Computed values

At the LAK level, PtTe₂ (P3̄m1) shows a N(E) within ~0.2 eV of EF of 0.373 states/eV per atom.
According to DFT (LDA), La₃MnBr₃ (Pm3̄m) (ISPIN = 1) has a N(E) within ~0.4 eV of EF of 0.946 states/eV per atom.